crystal  functional  remark  rate per path of hopping in the second easiest direction (25 °C) [s⁻¹]  rate per path of hopping in the second easiest direction (100 °C) [s⁻¹]  rate per path of hopping in the second easiest direction (250 °C) [s⁻¹]  rate per path of hopping in the second easiest direction (400 °C) [s⁻¹]
single Zr adatom on clean AlN(10-10)  transition-state theory on PBEsol with r2SCAN+rVV10's prefactor  the same calculation in r2SCAN+rVV10 missed its lab check on barriers  1e-42  1.3e-31  5.7e-19  5.9e-12